amorphous-phase InGaZnO₄, Ga atom (neighbours O at 1.86, 1.88, 1.95, 2.01 and 2.02 Å; nearest metal Zn at 2.79 Å; 2.38 Å from the defect) at an O vacancy (charge +2; the missing O was bonded to 1 In, 2 Ga and 1 Zn; nearest metals In at 2.3 Å, Zn at 2.3 Å, Ga at 2.4 Å, Ga at 2.7 Å and Ga at 2.9 Å) by r2SCAN (remark: such values missed their lab check; a learned potential made the glass; includes a lasting rearrangement of the glass) -> ⁷¹Ga NMR quadrupolar coupling parameter C_Q 13.0 MHz, η_Q 0.75